{"formula": "Y2O2(O2)", "sg": "C2/m", "xc": "hybrid DFT (HSE06)", "HSE06 lattice thermal conductivity along the most conductive direction at 300 K [W/(m·K)]": 17.86}
{"formula": "Ta4NiGa", "sg": "I422", "xc": "DFT (r2SCAN)", "heat of formation [eV atom⁻¹]": -0.3}
{"formula": "Ca2Cd3Se4S", "sg": "I-4m2", "xc": "hybrid DFT (HSE06)", "computed direct gap E_g^dir [eV]": 2.15, "crystal density [g/cm^3]": 4.15, "energy above the lowest-energy combination of other phases [meV per atom]": 125}
{"formula": "HgCd2Te3(010) surface", "sg": "Cmc21", "xc": "r²SCAN+rVV10", "surface energy σ [J m⁻²]": 0.3}